Computed values

Calculations on a free-standing Hf0.5Zr0.5O2 slab (parent phase: monoclinic P21/c, orientation: (-111), cation layers: 6) (Hf and Zr in alternate planes, with 2 H2O taken up on each face, doped with 1 Sr for Hf and 1 O vacancy per 44 Å² cell, dopants in the middle layers) with LDA on r²SCAN+rVV10 geometries (remark: not checked against measurements) yield a dissolution energy of rocksalt SrO with displaced host cations forming monoclinic HfO2 of 1.521 eV per Sr.